HSE06 with spin-orbit coupling where it matters, averaged at 300 K, over all directions gives BeP₂ (P2₁/c, monoclinic) (carriers: holes) an avg. mh* at the HSE06 level of 0.47 m₀.